Task: estimate the GGA-PBEsol result for Sn2BiScSe2S3 in Cm (+2.4% biaxial strain in the (001) plane).
Answer: volume 26.4 Å³ per atom

Task: estimate the SevenNet-0 (machine-learned potential) result for MnIr4Al5 in P4/mmm.
Answer: formation energy -0.86 eV per atom